ordered Mg0.5Hg0.5Te [P-4m2], +1% biaxial strain in the (001) plane
functional: vdW-DF-cx
lowest optical phonon frequency at Γ (imaginary shown as negative): 24.93 1/cm

Ga2In3P7Tl2 [R3m]
functional: GFN1-xTB (tight binding)
remark: without LO-TO splitting
highest Γ-point phonon frequency: 350 1/cm